First-principles data

According to scattering in proportion to the density of states in r²SCAN with spin-orbit coupling, K2Pd3Se4 (space group Fddd) (temperature: 600, doping: 19) has an n-type Seebeck coefficient S (10¹⁹ cm⁻³, 600 K, DOS-proportional scattering) of -431 uV/K and a S (p = 10¹⁹ cm⁻³, T = 600 K, 1/τ ∝ DOS) of 450 uV/K.
According to Boltzmann transport with scattering in proportion to the density of states (r²SCAN's bands fitted to HSE06's, with spin-orbit coupling), BeCu₂SiTe₄ (space group #121) (temperature: 600, bands: hse06, doping: 19) has an n-type Seebeck coefficient S (10¹⁹ cm⁻³, 600 K, DOS-proportional scattering) of -228 uV/K and a S (p = 10¹⁹ cm⁻³, T = 600 K, 1/τ ∝ DOS) of 187 uV/K.
According to scattering in proportion to the density of states in r²SCAN, Au₃Lu₃Sb₄ (space group #220) (temperature: 600, doping: 19) has an n-type Seebeck coefficient S (10¹⁹ cm⁻³, 600 K, DOS-proportional scattering) of -317 uV/K and a S (p = 10¹⁹ cm⁻³, T = 600 K, 1/τ ∝ DOS) of 490 uV/K.
According to Boltzmann transport with scattering in proportion to the density of states (r²SCAN's bands fitted to HSE06's, with spin-orbit coupling), Cu₂SrGeSe₄ (space group #40) (temperature: 600, bands: hse06, doping: 19) has an n-type Seebeck coefficient S (10¹⁹ cm⁻³, 600 K, DOS-proportional scattering) of -320 uV/K and a S (p = 10¹⁹ cm⁻³, T = 600 K, 1/τ ∝ DOS) of 382 uV/K.
At the Boltzmann transport with scattering in proportion to the density of states (r²SCAN's bands fitted to HSE06's, with spin-orbit coupling) level, RbSb (space group P212121) (temperature: 600, bands: hse06, doping: 19) shows an n-type Seebeck coefficient S (10¹⁹ cm⁻³, 600 K, DOS-proportional scattering) of -246 uV/K and a S (p = 10¹⁹ cm⁻³, T = 600 K, 1/τ ∝ DOS) of 400 uV/K.
According to Boltzmann transport with scattering in proportion to the density of states (r²SCAN's bands fitted to HSE06's, with spin-orbit coupling), Zn₂CaP₂ (space group #164) (temperature: 600, bands: hse06, doping: 19) has an n-type Seebeck coefficient S (10¹⁹ cm⁻³, 600 K, DOS-proportional scattering) of -359 uV/K and a S (p = 10¹⁹ cm⁻³, T = 600 K, 1/τ ∝ DOS) of 273 uV/K.
According to Boltzmann transport with scattering in proportion to the density of states (r²SCAN's bands fitted to HSE06's, with spin-orbit coupling), WNa₆P₄ (space group #186) (temperature: 600, bands: hse06, doping: 19) has an n-type Seebeck coefficient S (10¹⁹ cm⁻³, 600 K, DOS-proportional scattering) of -473 uV/K and a S (p = 10¹⁹ cm⁻³, T = 600 K, 1/τ ∝ DOS) of 551 uV/K.
According to Boltzmann transport with scattering in proportion to the density of states (r²SCAN's bands fitted to HSE06's, with spin-orbit coupling), SnPbTe₂ (space group #166) (temperature: 600, bands: hse06, doping: 19) has an n-type Seebeck coefficient S (10¹⁹ cm⁻³, 600 K, DOS-proportional scattering) of -37 uV/K and a S (p = 10¹⁹ cm⁻³, T = 600 K, 1/τ ∝ DOS) of 40 uV/K.